First-principles data

[one-shot HSE06 on r2SCAN+rVV10 orbitals and geometries] a free-standing (101) film of 8 cation layers cut from polar orthorhombic (Pca21) ZrO2, polar axis c, with 1 H2O taken up on each face per 37 Å² cell (remark: the same calculation in r2SCAN+rVV10 missed its lab check; includes the effect of the field from its faces' net charge; it may have no barrier to the lower form; only metastable): E_ads per H₂O on the clean slab (negative if exothermic) = -1.828 eV
[HSE06 on r2SCAN geometries] amorphous InGaZnO4, O atom (bonded to 2 In, 1 Ga and 1 Zn; 3.19 Å from the defect) at an O vacancy holding two H (charge 0; as two H on metals; the missing O was bonded to 1 In and 2 Ga; nearest metals Ga at 2.0 Å, Ga at 2.0 Å, In at 2.4 Å, Zn at 2.9 Å and Zn at 3.0 Å) (remark: such values missed their lab check; a learned potential made the glass): ¹⁷O C_Q = -1.80 MHz
[HSE06 hybrid DFT] O vacancy decorated with 2 H atoms near the amorphous Al₂O₃/amorphous SiO₂ interface, within non-crystalline Al₂O₃, 0.6 Å from interface no. 1 (remark: one site in one model; includes a wider rearrangement of the stack; this method missed its lab check): thermodynamic transition level ε(+2/0) relative to the valence band maximum of amorphous Al₂O₃ = 3.10 eV
[RPBE//rev-vdW-DF2] elementary step CH₂C(O)CHC(CH₂)O* + O* → CH₂C(O)CHC(CH)O* + OH* on Rh(211) (remark: not checked against measurements): reaction energy with each species adsorbed separately = -0.03 eV
[LDA on r2SCAN+rVV10 geometries] Ta in place of Hf paired with N in place of O at the 180° domain wall on (010) in polar orthorhombic (Pca21) Hf0.5Zr0.5O2, with the tetragonal pattern reversed and the polar layers in register, which is locally Pbca, cations ordered in planes that alternate along c, charge 0, defect at (0, 0, 0) and (0.25, -0.25, 0.25) of the non-polar parent's cell, 3-fold O site, one defect per 53 Å² of wall, wall moving with oxygen crossing the cation plane (remark: not checked against measurements): ΔE‡ of the domain-wall step through the defect, easier direction = 0.787 eV, barrier to the wall stepping through the defect in the less favorable direction = 0.884 eV, overall DW propagation barrier across the defect site (easier direction) = 0.845 eV, maximum cumulative energy rise as the domain wall passes the defect, harder direction = 0.884 eV, activation energy for motion of an equal area of pristine domain wall = 0.766 eV
[r2SCAN meta-GGA] Cu (Fm-3m), Si-Cl pair (Si on Cu's site and Cl on Cu's site), 108-site supercell, 4.53 Å apart, on lattice sites 4.37 Å apart, sharing 2 host neighbours: d_min(Cl-Cu) = 2.52 Å, Cl off-site displacement = 0.14 Å
[rev-vdW-DF2] bare wurtzite ZnO(10-10), ordered monolayer of the thiol C18H38S (R-SH → RS* + H*, R = octadecyl, H* on a surface anion), grafting density 3.98 molecules/nm², 2 per simulation cell (remark: not checked against measurements): per-molecule reaction energy ΔEr (from the uncoated surface and gaseous reactant, ΔEr < 0 favorable) = -3.30 eV, areal reaction energy ΔE/A (uncoated surface and gas as reference, ΔE < 0 favorable) = -13.1 eV/nm²
[r2SCAN on HSE06 geometries] zinc-blende gallium arsenide, hydrogen–vacancy defect pair (Hᵢ–V_Ga), charge 0, spin 1, about Cs symmetry, nucleus: Ga with 4 As at 2.45 to 2.47 Å, 2.45 Å from the atom with the most spin, mean of 2 alike (remark: the ground state is unsure; rough, as it's sensitive to the k-mesh; the isotropic part lacks core polarization; in a test radical the isotropic part was over 25% off the all-electron value): A_iso(⁶⁹Ga) = -14.4 MHz, dipolar hyperfine coupling T(⁶⁹Ga) (A∥ = A_iso + 2T) = 3.12 MHz
[rev-vdW-DF2//r2SCAN+rVV10] Mo(NMe2)4 adsorbed on Si(100)-(2×1), with one H on each dimer atom, associative (non-dissociative) adsorption at 0.85 nm⁻² (remark: not checked against measurements; the gap nearly closes, so it's sensitive to the cell and method): adsorption energy E_ads (negative = exothermic) = -0.70 eV
[r2SCAN+rVV10] wurtzite CoO(0001) with 5.7 bridging OH per nm² (a model of cobalt's native oxide), reaction MoO2Cl2 → MoO2Cl* + Cl*, 1.40 nm² cell (remark: other bonds change too): dTS(Mo–O) of the bond formed in the reaction = 1.77 Å, dTS(Cl–Co) of the bond formed in the reaction = 2.35 Å, Mo–Cl separation at the saddle point for the bond that breaks = 3.20 Å, minimum possible magnitude of the transition state's imaginary frequency = 89 cm-1, ΔZPE‡ relative to the separated reactants = 0.03 eV
[r2SCAN+rVV10] freestanding (001)-oriented Hf₀.₅Zr₀.₅O₂ thin film 12 cation layers thick, cut from the ferroelectric orthorhombic Pca2_1 phase, 1 O²⁻ per 53 Å² in excess on the positive surface with an equal deficit on the negative surface, 1×2 cell, Hf and Zr occupying alternate planes, polar along c (remark: not checked against measurements): mean cation Bader charge QB in cation layer 1 from the positively polarised surface = 2.58 e, mean cation Bader charge QB in cation layer 2 from the positively polarised surface = 2.66 e, mean cation Bader charge QB in cation layer 3 from the positively polarised surface = 2.67 e, mean cation Bader charge QB in cation layer 4 from the positively polarised surface = 2.67 e, mean cation Bader charge QB in cation layer 5 from the positively polarised surface = 2.67 e, mean cation Bader charge QB in cation layer 6 from the positively polarised surface = 2.67 e
[transition-state theory with Eckart tunneling on r2SCAN-D4//ωB97X-D3(BJ)] Ni(CO)₃ + CH₄ → NiH(CH₃)(CO)₃ (gas phase, oxidative addition) (remark: the same calculation in ωB97M-V missed its lab check on rates; a far lower saddle may exist; may be far slower at low pressure): log10 rate constant (cm3 molecule-1 s-1, 100 °C, high-P limit) = -40.9, log10 rate constant (cm3 molecule-1 s-1, 200 °C, high-P limit) = -34.9, log10 rate constant (cm3 molecule-1 s-1, 300 °C, high-P limit) = -31.0, log10 rate constant (cm3 molecule-1 s-1, 400 °C, high-P limit) = -28.2
[harmonic transition-state theory on r2SCAN+rVV10//rev-vdW-DF2] reaction C2* → 2 C* on Si-terminated tetragonal WSi2(112) (remark: the same calculation in rev-vdW-DF2 missed its lab check on barriers; the surface itself rearranges): log10 of the forward rate constant in s⁻¹ at 200 °C = -7.7, log10 of the forward rate constant in s⁻¹ at 300 °C = -4.1, log10 of the forward rate constant in s⁻¹ at 400 °C = -1.5, common logarithm of the rate constant of the back reaction in s⁻¹ per site, at 300 °C and unit coverages = -1.1
[r2SCAN+rVV10] CF₂ adsorbate on a hydroxylated In₂O₃(111) surface (bixbyite structure) with a bridging OH coverage of 3.4 per nm², associative (non-dissociative) adsorption at 0.56 nm⁻² (remark: electrons probably enter the slab's conduction band, so it's sensitive to the cell and method; a lower structure may have been missed; a bond of the surface opens): Bader net charge on the adsorbed molecule or its fragments = 1.03 e, adsorption-induced change in vacuum level, ΔE_vac = -0.16 eV
[PBEsol on HSE06 geometries] α-quartz SiO2 (P3221), Hf on Si's site next to a vacancy of O, charge +1, spin 1/2, about C1 symmetry, nucleus: Hf with 3 O at 1.88 Å, part of the defect, 3.02 Å from the atom with the most spin (remark: this charge is never the stable one): Voronoi spin population of the atom = 0.284 electrons
[PBEsol ΔSCF on r2SCAN+rVV10 geometries] Mo(110) slab with a p(2×1) array of O adatoms in threefold-coordinated hollows (½ monolayer), Cl atom (bonded to 3 Mo of the surface) of reacted SiMe3Cl (split into C3H9Si (on O) and Cl (on Mo)), θ = 0.89 nm⁻² (remark: not checked against measurements; other products may be lower): core-level Cl 2p3/2 binding-energy shift (relative to Cl bonded to Si in gaseous SiMe3Cl, after adding the adsorbate-free surface's work function) = -1.12 eV
[harmonic transition-state theory on RPBE//rev-vdW-DF2] the reaction CH2CO* → CH2C* + O* on W(110): log10 of the forward rate constant in s⁻¹ at 200 °C = 10.2, log10 of the forward rate constant in s⁻¹ at 300 °C = 10.8, log10 of the forward rate constant in s⁻¹ at 400 °C = 11.3, common logarithm of the rate constant of the back reaction in s⁻¹ per site, at 300 °C and unit coverages = -3.5, base-10 logarithm of the reactive sticking coefficient at 300 °C = 0.0
[ωB97M-V/SMD//B3LYP-D4 with no outer waters] uncharged aqueous species [Ni(OH)₂(H₂O)₄], octahedral triplet, two unpaired electrons: ε_HOMO = -9.117 eV, E(LUMO) (may correspond to a diffuse state) = 0.593 eV, implicit solvation energy = -165.3 kJ mol⁻¹, total dipole moment = 2.62 D
[r2SCAN meta-GGA] gallium phosphide (F4̄3m), γ-line for a rigid shift of 1/6[112̄] on the (111) plane, glide set, εxx = εyy = −2% with z along the slip-plane normal: Burgers vector magnitude of the slip = 2.181 Å
[optB88-vdW//rev-vdW-DF2] CFO(ads) → CF(ads) + O(ads) on the Ru(0001) surface (remark: the same calculation in rev-vdW-DF2 missed its lab check): Ea from the adsorbed reactant = 1.19 eV
[HSE06 hybrid DFT] Ga dangling bond (backed by three N) with added F near the interface of Al2O3 on Al0.25Ga0.75N(0001), depth 0.8 Å in the Al₀.₂₅Ga₀.₇₅N, Ga-polar (0001) face against Al₂O₃, interface 1 (remark: one site in one model; the site was built around H, so may be tight; a lower structure may be missing; the passivant also bonds to other atoms; not checked against measurements): binding energy (positive if bound) relative to interstitial F 5.1 Å into the Al0.25Ga0.75N (Fermi level at the VBM of Al0.25Ga0.75N) = -0.39 eV, binding energy (positive if bound) relative to interstitial F 5.1 Å into the Al0.25Ga0.75N (Fermi level at mid-gap of Al0.25Ga0.75N) = 3.72 eV, binding energy (positive if bound) relative to interstitial F 5.1 Å into the Al0.25Ga0.75N (Fermi level at the CBM of Al0.25Ga0.75N) = 2.71 eV
[scalar-relativistic r2SCAN] an isolated pair of neutral Si and Kr atoms, lowest electronic state found, positive if the Kr end is positive: dipole moment with the atoms 1.1 Å apart = 4.58 D, dipole moment with the atoms 1.2 Å apart = 4.58 D, dipole moment with the atoms 1.3 Å apart = 4.64 D, dipole moment with the atoms 1.4 Å apart = 4.69 D, dipole moment with the atoms 1.5 Å apart = 4.72 D, dipole moment with the atoms 1.6 Å apart = 4.67 D
[r2SCAN meta-GGA] Ti₂AlC (P6₃/mmc), bound H–vacancy pair, with the vacancy on the C site,, H coordinated by 6 Ti, vacancy formation energy included, H referenced to H₂ gas and removed C to elemental C (remark: not checked against measurements): dissolution energy neglecting zero-point vibrations = 2.65 eV, ZPE-corrected solution energy = 2.67 eV
[HSE06-D3(BJ)//r2SCAN+rVV10] amorphous Al₂O₃ with 7.2 OH/nm², tricarbonyl(trimethylenemethane)ruthenium adsorbed on a full inhibitor layer of butylphosphonic acid (bound by BuPO3H2 + OH* → PC4H10O3* + H2O; 5.4 per nm²), 1.11 nm² periodic slab model (remark: not checked against measurements; one patch of a glass that a learned potential made; the reference layer relaxed to a lower form; the slab has a lower form): molecular adsorption energy (negative if bound) = -0.53 eV
[ωB97M-V//ωB97X-D3(BJ)] electron-induced heterolysis of gas-phase Pt(CO) into the Pt anion and the CO cation (remark: not checked against measurements; includes a large, rough spin-orbit shift): thermodynamic energy threshold E_thr at 0 K = 15.00 eV
[DD-RSH-CAM] zirconium silicate (I4₁/amd), gallium incorporated on the zirconium sublattice (remark: the carriers may be the host's own; a charge may not be stable; a further charge may be stable; this method missed its lab check): lowest charge state that is stable = -3 e
[B2GP-PLYP-D3(BJ)//ωB97X-D3(BJ)] the gas-phase dissociative electron attachment e⁻ + GeH2(py) → GeH(py)⁻ + H, py: pyridine (remark: not checked against measurements): thermodynamic energy threshold E_thr at 0 K = 2.24 eV
[r2SCAN-D4//ωB97X-D3(BJ)] Fe(PF₃)₂ + PF₃ dissociation channel of the isolated Fe(PF₃)₃ molecule (remark: not checked against measurements): energy required to break the bond at T = 0 K = 1.84 eV
[r2SCAN + transition-state theory with r2SCAN vibrations] Al₈Mo₃ (C2/m), Al-rich by 0.2 at.%, β = 101° (remark: this method missed its lab check on diffusion in compounds; a lower path may exist; uses lower magnetic states in which it wasn't relaxed): local Arrhenius slope −kB ∂ln D/∂(1/T) at 300 °C for net-transport, non-tracer D of Mo along c = 4.85 eV, log10 of the mass-transport (non-tracer) diffusion coefficient of Mo along the c axis in cm²/s at 100 °C = -66.1, log10 of the mass-transport (non-tracer) diffusion coefficient of Mo along the c axis in cm²/s at 300 °C = -43.2, log10 of the mass-transport (non-tracer) diffusion coefficient of Mo along the c axis in cm²/s at 400 °C = -36.9, D0 of Mo for net transport (not tracer), ∥ c = 0.3 cm²/s, activation volume of the non-tracer, net-transport diffusivity of Mo in the [001] direction = 0.97 atomic volumes
[r2SCAN meta-GGA] amorphous In-Ga-Zn oxide (In:Ga:Zn = 4:2:3), O atom (bonded to 2 In and 2 Zn; 2.86 Å from the defect) at an O vacancy holding one H (charge -1; as H on metal; the missing O was bonded to 2 In and 1 Ga; nearest metals In at 1.9 Å, In at 2.1 Å, Ga at 2.9 Å, In at 3.1 Å and Ga at 3.2 Å) (remark: not checked against measurements; a learned potential made the glass; it may ionize in a larger cell; metals trap two of the electrons, and in HSE06 such forms are almost never as stable as charge +1; includes a lasting rearrangement of the glass; without the cell's charged background, about 0.2 eV higher per unit of positive charge; with the core hole its sign may differ): initial-state ΔBE(O 1s) vs. the O mean in the defect-free film = -0.07 eV, O 1s binding energy shift without final-state effects, relative to the same atom in the absence of the defect = 0.07 eV
[rev-vdW-DF2//r2SCAN+rVV10] Re(0001) at a terrace loading of 3.8 Cl/nm², etch step *ReCl3 + *Cl → ReCl4(g) (the Re is an adatom, and takes Cl from the terrace), in-plane supercell area: 1.05 nm2 (remark: not checked against measurements; the open-shell product is less sure): net reaction energy after product desorption = 5.49 eV, negative of the adsorption energy of the gaseous product in its most stable adsorbed form found = 5.20 eV
[rev-vdW-DF2 on r2SCAN+rVV10 geometries] amorphous HfO₂ network, reaction Hf-O + HBr → Hf-Br + H-O of one molecule with one Hf-O bond, one representative bond of length 2.21 Å between the attacked Hf (bound to 6 O) and the departing O (bound to 4 Hf, at 92°, 97° and 121° to the bond) (remark: the same calculation in r2SCAN+rVV10 missed its lab check on reaction energies; a learned potential made the glass; other bonds change too; the search is unsure in glasses with a metal; the molecule falls apart with no barrier; includes a lasting rearrangement of the glass): E(product) − E(empty glass) − E(free molecule) = 1.65 eV